Calculated properties

wurtzite AlN (P63mc), V_N-Si_Al, charge -3, spin 1/2, about Cs symmetry, nucleus: N with 4 Al at 1.80 to 2.17 Å, 2.97 Å from the atom with the most spin; HSE06; isotropic ¹⁴N hyperfine coupling a: 6.96 MHz; axial ¹⁴N hyperfine coupling b (A∥ = a + 2b): 1.42 MHz; quadrupole coupling eQVzz/h of ¹⁴N: -0.43 MHz; field-gradient asymmetry η: 0.01; net spin on the atom (in its Voronoi cell): 0.029 electrons; net s spin on the atom (in its PAW sphere): 0.003 electrons
TaC (Fm-3m), F randomly substituted for C, c = 12.0/100 per lattice site, or 24% relative to C sites only; LDA on PBEsol geometries (remark: the lattice partly rebuilt itself on relaxing); density of states at the Fermi level: 0.34 states/(eV atom)
a-In-Ga-O (cation ratio In:Ga = 1:1), O atom (bonded to 3 Ga; 2.47 Å from the defect) at an O vacancy with one H 2.1 Å away (charge -1; as H on metal; the missing O was bonded to 3 Ga; the metals nearest to the vacant site are Ga at 1.7 Å, In at 1.7 Å, Ga at 2.7 Å, Ga at 3.3 Å and Ga at 3.4 Å); r²SCAN (remark: such values missed their lab check; a learned potential made the glass; metals trap two of the electrons, and in HSE06 such forms are almost never as stable as charge +1; includes a lasting rearrangement of the glass); quadrupole coupling C_Q of ¹⁷O: 6.32 MHz; field-gradient asymmetry η: 0.10
In-O cleavage by H3PO4(aq) in a model of In silicate (cluster: [In(OH)3-OSi(OH)3]⁻), 3 additional explicit water molecules, 1 M etchant, pathway in which the metal first binds the incoming group; ωB97M-V/SMD//B3LYP-D4 (remark: this method missed its lab check; a structure keeps a stray imaginary mode; the metal has fewer neighbors than in many solids, so may react far more easily than its film; the metal may hold too few waters; ωB97M-V's barriers on metals are below measured ones; forms with a further bridge, which can be much lower, were left out); gas-phase electronic part of the Gibbs energy barrier at 25 °C: 17.5 kJ/mol; continuum solvation part of the Gibbs energy barrier at 25 °C: 23.9 kJ/mol; zero-point part of the Gibbs energy barrier at 25 °C: -3.8 kJ/mol
reaction Ni(acac)2* → Ni(CH3C(O)CHC(CH2)O)(acac)* + H* on Al-terminated NiAl(100), acac: acetylacetonate; harmonic transition-state theory on r²SCAN+rVV10//rev-vdW-DF2 (remark: the same calculation in rev-vdW-DF2 missed its lab check on barriers); log10 of the forward rate constant in s⁻¹ (200 °C): 4.1; log10 of the forward rate constant in s⁻¹ (300 °C): 5.6; log10 of the forward rate constant in s⁻¹ (400 °C): 6.7; log10 of the backward rate constant in s⁻¹ (300 °C, per site at unit coverages): -0.1; log10 of the reaction probability per collision from the gas (300 °C): 0.0
HfZrO4 (Pc), Sr on Hf's site, polar orthorhombic phase, Hf and Zr in alternate (001) planes, charge 0, atom: Hf with 8 O at 1.99 to 2.58 Å, 3.7 Å from the defect; r²SCAN; Bader charge of Hf (ground state): 2.63 e; change in the Bader charge of Hf (from the perfect crystal): -0.03 e
tetragonal SrTiO3 (I4/mcm), Co_Ti, charge 0, spin 1/2, about C1 symmetry, nucleus: O with 1 Co at 1.83 Å, 1 Ti at 2.13 Å and 4 Sr at 2.63 to 2.79 Å, 1.83 Å from the atom with the most spin; HSE06 (remark: some of the distortion may be the host's own); net p spin on the atom (in its PAW sphere): 0.019 electrons
gaseous [InH3]2, name: indium trihydride dimer; G0W0@ωB97X-D3(BJ)//ωB97X-D3(BJ) (remark: not checked against measurements); binding energy of occupied level 2 (counted from the highest, with levels of like energy grouped): 11.0 eV; binding energy of occupied level 3 (counted from the highest, with levels of like energy grouped): 11.2 eV; binding energy of occupied level 4 (counted from the highest, with levels of like energy grouped): 11.3 eV; binding energy of occupied level 5 (counted from the highest, with levels of like energy grouped): 13.6 eV; binding energy of occupied level 6 (counted from the highest, with levels of like energy grouped): 16.6 eV; binding energy of occupied level 7 (counted from the highest, with levels of like energy grouped): 24.5 eV
β-Ga2O3, Ti_Ga-Al_Ga, +1 charge state, on the gallium site with 6 oxygen neighbors between 1.94 and 2.07 Å; r²SCAN (remark: such values missed their lab check, which had only other elements); initial-state Ga 2p binding-energy shift from the perfect crystal (one atom 4.6 Å from the defect's centre): 0.51 eV
O-deficient site (V_O) with added N close to the a-Al2O3/a-InGaZnO4 interface, 2.4 angstroms inside the InGaZnO4 (amorphous) from interface 1; TASK (remark: one site in one model; a metastable level in HSE06; the defect moves or rebonds away from this site; includes a wider rearrangement of the stack; the same calculation in HSE06 missed its lab check); transition level above valence band of amorphous InGaZnO4 (+5/+4): 1.36 eV
m-ZrO2, Cl_O-C_O, charge -2, spin 1/2, on the O site with 4 Zr at a mean 2.21 Å and the O site with 3 Zr at a mean 2.09 Å, about C1 symmetry, nucleus: Zr with 7 O at 2.06 to 2.29 Å, 5.55 Å from the atom with the most spin; HSE06; net spin on the atom (in its Voronoi cell): 0.005 electrons; net s spin on the atom (in its PAW sphere): 0.001 electrons; net d spin on the atom (in its PAW sphere): 0.004 electrons
hydroxylated α-cristobalite SiO2(101) (single silanols, 4.9 OH/nm²), O atom (in C4H10BO2; bonded to B and C; one of 2 alike) of the adsorbed product of the step O-H* + B(OEt)3 → O-B(OEt)2* + EtOH, 0.61 nm⁻² coverage; r²SCAN ΔSCF on r²SCAN+rVV10 geometries (remark: not checked against measurements; the product may have lower forms); core-level O 1s binding-energy shift (relative to O bonded to B and C in gaseous B(OEt)3): 0.10 eV; initial-state part of the O 1s shift (relative to O bonded to B and C in gaseous B(OEt)3): 0.70 eV; final-state (screening) part of the O 1s shift (relative to O bonded to B and C in gaseous B(OEt)3): -0.60 eV
Si2N2O (Cmc21), Cr_Si, charge 0, spin 1, about C1 symmetry, nucleus: Si with 1 O at 1.62 Å and 3 N at 1.71 to 1.73 Å, 3.14 Å from the atom with the most spin; DD-PBE0 on HSE06 geometries (remark: the isotropic part lacks core polarization); isotropic ²⁹Si hyperfine coupling a: -7.98 MHz; axial ²⁹Si hyperfine coupling b (A∥ = a + 2b): -0.91 MHz
Co(Me-amd)(a) → Co(a) + Me-amd(a) on Co,Si-terminated CoSi2(110), Me-amd: N,N'-dimethylacetamidinate; rev-vdW-DF2 (remark: this method puts whole depositions too far uphill); reaction energy (each species adsorbed separately): -0.48 eV
monoclinic HfO2 (P21/c), Sc on Hf's site, charge -1; HSE06 (partly with r²SCAN force constants) + T-matrix (remark: not checked against measurements; the defect's scattering is probably a little low; a charged defect's resonance can depend on the cell's size; the host's anharmonic force constants fit less well than usual); lowest resonant phonon-scattering frequency (sharp or broad, from the scattering phase shifts): 4.3 THz
AlCl3 adsorbed on Al-terminated γ-TiAl(110) precovered with 4.4 N(CH3)2 per nm², slab cell with a surface area of 1.37 nm²; r²SCAN+rVV10//rev-vdW-DF2 (remark: the same calculation in rev-vdW-DF2 missed its lab check on clean surfaces; the surface itself rearranges; the layer rearranges into a higher form than its reference, and a lower one may exist; the slab's lower magnetic state isn't used; it binds differently on the clean surface); change in adsorption energy from the clean surface (positive if weaker): 1.02 eV